Computed values

With DD-PBE0, we obtain for oxygen vacancy in amorphous In–Ti–O (In:Ti = 5:1) (Fermi level at the conduction band minimum, against ½O2) (remark: a learned potential made the glass; not checked against measurements; single trapped electrons weren't searched, and may be lower in hybrids) a formation energy standard deviation among defect sites, charge +2 of 0.49 eV.
Calculations on O at an interstitial site in amorphous Ga-Zn oxide (Ga:Zn = 5:1 at. ratio) (Fermi level at the conduction band minimum, against ½O2) with HSE06 (relaxed in HSE06) (remark: a learned potential made the glass; not checked against measurements, and a related check on crystals missed) yield a formation energy standard deviation among defect sites, charge 0 of 0.24 eV, a formation energy standard deviation among defect sites, charge -1 of 0.32 eV and a formation energy standard deviation among defect sites, charge -2 of 0.38 eV.
Calculations on H at an interstitial site in a-SnO₂ (Fermi level at the conduction band minimum, against ½H2) with HSE06 (relaxed in HSE06) (remark: a learned potential made the glass; not checked against measurements; some of its traps are shallow in r2SCAN, and may ionise in a larger cell) yield a formation energy standard deviation among defect sites, charge -1 of 0.43 eV.
Calculations on Cl interstitial in 5:1:3 (In:Ga:Zn) amorphous In-Ga-Zn oxide (Fermi level at the conduction band minimum, against ½Cl2) with HSE06 (remark: a learned potential made the glass; not checked against measurements) yield a formation energy standard deviation among defect sites, charge -1 of 0.60 eV.
Calculations on a substitutional H on an O site in amorphous indium tantalum oxide (In/Ta = 5/1) (Fermi level at the conduction band minimum, against ½O2 and ½H2) with r²SCAN (remark: a learned potential made the glass; not checked against measurements; single trapped electrons weren't searched, and may be lower in hybrids; at some sites another trap is over 1 eV lower) yield a formation energy standard deviation among defect sites, charge -1 of 0.60 eV.
With HSE06, we obtain for an O vacancy holding one H in amorphous In-Sn-Zn oxide (In:Sn:Zn = 1:1:1) (Fermi level at the conduction band minimum, against ½O2 and ½H2) (remark: a learned potential made the glass; not checked against measurements) a formation energy standard deviation among defect sites, charge +1 of 0.26 eV.
Calculations on N on O's site in amorphous In-Ga-Zn oxide (In:Ga:Zn = 4:1:1) (Fermi level at the conduction band minimum, against ½N2 and ½O2) with HSE06 (relaxed in HSE06) (remark: a learned potential made the glass; not checked against measurements, and a related check on crystals missed) yield a formation energy standard deviation among defect sites, charge +1 of 0.39 eV.
With DD-PBE0, we obtain for oxygen vacancy (V_O) in amorphous indium aluminum zinc oxide with In:Al:Zn = 3:1:2 (Fermi level at the conduction band minimum, against ½O2) (remark: a learned potential made the glass; not checked against measurements) a formation energy standard deviation among defect sites, charge +2 of 0.70 eV.
Calculations on F_i in amorphous InGaZnO₄ with a low mass density of 4.75 g/cm³ (Fermi level at the conduction band minimum, against ½F2) with r²SCAN (remark: a learned potential made the glass; not checked against measurements) yield a formation energy standard deviation among defect sites, charge -1 of 0.15 eV.
With HSE06 (relaxed in HSE06), we obtain for an O vacancy holding one H in amorphous In-Y oxide (In:Y = 5:1) (Fermi level at the conduction band minimum, against ½O2 and ½H2) (remark: a learned potential made the glass; not checked against measurements) a formation energy standard deviation among defect sites, charge +1 of 0.21 eV.
Calculations on H at an interstitial site in amorphous In-Zn oxide (In:Zn = 1:3 at. ratio) (Fermi level at the conduction band minimum, against ½H2) with HSE06 (relaxed in HSE06) (remark: a learned potential made the glass; not checked against measurements) yield a formation energy standard deviation among defect sites, charge +1 of 0.22 eV.
With r²SCAN, we obtain for F interstitial in 1:2:1 (In:Ga:Zn) amorphous In-Ga-Zn oxide (Fermi level at the conduction band minimum, against ½F2) (remark: a learned potential made the glass; not checked against measurements) a formation energy standard deviation among defect sites, charge -1 of 0.26 eV.